DFT results

- wurtzite-derived Zn2PN3, 600 K: r²SCAN median mean free path Λ of thermal energy carriers 120 nm, median group speed of heat-conducting phonon modes 4.0 km s⁻¹, τ_median of heat-conducting phonons 25 ps
- rhombohedral NiTi4(PO4)6 [R-3], 600 K: r2SCAN+U median mean free path Λ of thermal energy carriers 8.6 nm, median group speed of heat-conducting phonon modes 3.5 km s⁻¹, τ_median of heat-conducting phonons 1.5 ps
- PSe [C2/m], at 600 K: r2SCAN+rVV10 median mean free path Λ of thermal energy carriers 9.0 nm, median group speed of heat-conducting phonon modes 2.3 km s⁻¹, τ_median of heat-conducting phonons 3.3 ps
- monoclinic MoOF3 [Cm], 300 K: r2SCAN+U+rVV10 median mean free path Λ of thermal energy carriers 10 nm, median group speed of heat-conducting phonon modes 3.1 km s⁻¹, τ_median of heat-conducting phonons 3.0 ps
- Ba3CoSb2O9 [P63/mmc], at 300 K: r2SCAN+U median mean free path Λ of thermal energy carriers 5.6 nm, median group speed of heat-conducting phonon modes 2.3 km s⁻¹, τ_median of heat-conducting phonons 2.7 ps
- orthorhombic potassium sodium aluminum arsenide (K2NaAlAs2) [Ibam], 300 K: r2SCAN+rVV10 median mean free path Λ of thermal energy carriers 19 nm, median group speed of heat-conducting phonon modes 2.2 km s⁻¹, τ_median of heat-conducting phonons 7.6 ps
- Cs4Mn2PdF12 [I41/amd], at 300 K: r2SCAN+U median mean free path Λ of thermal energy carriers 9.8 nm, median group speed of heat-conducting phonon modes 1.6 km s⁻¹, τ_median of heat-conducting phonons 5.1 ps
- orthorhombic potassium silver phosphide (K2AgP) [Cmcm], 300 K: r2SCAN+rVV10 median mean free path Λ of thermal energy carriers 12 nm, median group speed of heat-conducting phonon modes 1.9 km s⁻¹, τ_median of heat-conducting phonons 6.1 ps
- In2Ga4O9 [P-3c1], at 300 K: r²SCAN median mean free path Λ of thermal energy carriers 43 nm, median group speed of heat-conducting phonon modes 3.3 km s⁻¹, τ_median of heat-conducting phonons 11 ps
- monoclinic calcium palladium oxide (Ca2Pd3O8) [C2/m], 300 K: r²SCAN median mean free path Λ of thermal energy carriers 72 nm, median group speed of heat-conducting phonon modes 3.1 km s⁻¹, τ_median of heat-conducting phonons 19 ps
- CuIn3P2Te2 [P-4m2], at 300 K: r2SCAN+rVV10 median mean free path Λ of thermal energy carriers 100 nm, median group speed of heat-conducting phonon modes 1.9 km s⁻¹, τ_median of heat-conducting phonons 55 ps
- fluorite-type PtSn2, 300 K: r²SCAN median mean free path Λ of thermal energy carriers 9.0 nm, median group speed of heat-conducting phonon modes 1.6 km s⁻¹, τ_median of heat-conducting phonons 5.7 ps
- double perovskite LiSm2OsO6, 600 K: r²SCAN median mean free path Λ of thermal energy carriers 16 nm, median group speed of heat-conducting phonon modes 2.5 km s⁻¹, τ_median of heat-conducting phonons 4.8 ps
- MnScGaS4 [Pnma], at 300 K: r²SCAN median mean free path Λ of thermal energy carriers 49 nm, median group speed of heat-conducting phonon modes 2.8 km s⁻¹, τ_median of heat-conducting phonons 17 ps
- orthorhombic rubidium silver antimonide (Rb2AgSb) [Cmcm], 300 K: r2SCAN+rVV10 median mean free path Λ of thermal energy carriers 13 nm, median group speed of heat-conducting phonon modes 1.6 km s⁻¹, τ_median of heat-conducting phonons 7.7 ps
- monoclinic MnSn2(BO3)2 [C2/m], 600 K: r2SCAN+U+rVV10 median mean free path Λ of thermal energy carriers 11 nm, median group speed of heat-conducting phonon modes 1.9 km s⁻¹, τ_median of heat-conducting phonons 5.4 ps